compound	system	functional	remark	theoretical shift in bandgap energy from the undoped to the doped crystal (host-like band edges) [eV]
2H-MoTe2 (space group P63/mmc) with Nb replacing 2% of the Mo atoms (2.6×10²⁰ cm⁻³)	bulk layered compound, periodic impurities in the neutral charge state, lattice vectors from r2SCAN+rVV10 before doping, SOC off	LAK on r2SCAN+rVV10 geometries	the same calculation in HSE06 missed its lab check	-0.018